Calculated properties

cleavage of the Si–N bond of the silicon nitride cluster model Si(NH2)2(OH)-NHSiH3 by HF in aqueous solution, 3 extra explicit H2O, [etchant] = 1 M, associative pathway by ωB97M-V/SMD//B3LYP-D4 (remark: this method missed its lab check; probably overstates the barrier, as another protonated group would leave first; ωB97M-V's Si-N barriers are far below those from measured etch rates) => Gibbs free energy of activation ΔG‡ at 25 °C for the greatest climb from the reactants or any previously reached minimum 52.3 kJ mol⁻¹, common logarithm of the transition-state theory (TST) rate per bond per second in 1 molar etchant at 25 °C 3.6
CH3CH2CHCH2 adsorbed on Ru(0001) by detailed balance with unit sticking on rev-vdW-DF2 (remark: this method missed its lab check on binding energies) => common logarithm of the desorption rate coefficient k_des in s⁻¹ at 200 °C 0.6, common logarithm of the desorption rate coefficient k_des in s⁻¹ at 300 °C 3.6, common logarithm of the desorption rate coefficient k_des in s⁻¹ at 400 °C 5.7
amorphous InGaZnO4 of low density (4.75 g/cm³), O atom (bonded to 2 In and 2 Zn; 3.76 Å from the defect) at interstitial H (charge -1; as H on metal; nearest metals In at 1.9 Å, Zn at 1.9 Å, In at 2.3 Å, Ga at 3.1 Å and In at 3.3 Å) by LAK on r2SCAN geometries (remark: such values missed their lab check; a learned potential made the glass; usually not the lowest form at this charge; includes a lasting rearrangement of the glass; the sign means little, as η is near 1) => oxygen-17 quadrupolar coupling C_Q -2.92 MHz
amorphous SiO2 with 4.1 F per nm², C atom (in CH3AlCl; bonded to 3 H and Al) of reacted AlMe2Cl (split into CH3AlCl (on O) and CH3 (on Si)), coverage 0.69 per nm² by PBEsol ΔSCF on r2SCAN+rVV10 geometries (remark: not checked against measurements; one small patch, and a learned potential made the glass; the surface is metastable, as it has a lower form; other products may be lower) => ΔBE(C 1s) vs. C bonded to 3 H and Al in AlMe2Cl(g) -0.54 eV
a parallel bilayer of PtSe2 on ZrS2 in AbC CaB stacking, sites lettered from the bottom, anions in capitals, strained to a common lattice by optB86b-vdW (remark: not checked against measurements) => electrostatic potential jump from the vacuum below to the vacuum above 176.4 mV
4H-silicon carbide (No. 186), C-site B paired with the C self-interstitial, 4H polytype, charge -1, Cs symmetry, atom: the defect's C, with 1 B and 3 Si as neighbours by r2SCAN => Einstein wavenumber ν̃_E in the stiffest direction with the remaining atoms held fixed 974 1/cm, middle principal Einstein frequency of the atom with the rest of the lattice held fixed 950 1/cm, lowest vibrational wavenumber from the single-atom partial Hessian (all other atoms frozen) 596 1/cm
a-InGaZnO (In:Ga:Zn = 2:1:2), O atom (bonded to 2 In and 1 Zn; 3.39 Å from the defect) at interstitial H (charge +1; as a hydroxyl; nearest metals In at 2.6 Å, In at 2.7 Å, Zn at 2.7 Å, Zn at 2.8 Å and Zn at 3.0 Å) by HSE06 on r2SCAN geometries (remark: such values missed their lab check; a learned potential made the glass) => oxygen-17 quadrupolar coupling C_Q 4.87 MHz
zirconium disilicide (ZrSi2) (No. 63), Si-site B, Wyckoff 4c site of Si, shortest interatomic distance 2.60 Å (to Si) by r2SCAN (remark: not checked against measurements) => E_f − E_f,min for B sites, Zr-rich limit bounded by zero native defect formation energy 1.36 eV, E_f − E_f,min for B sites, Si-rich limit bounded by zero native defect formation energy 1.36 eV, formation energy relative to the most stable B site, at the midpoint of the chemical potential range 1.36 eV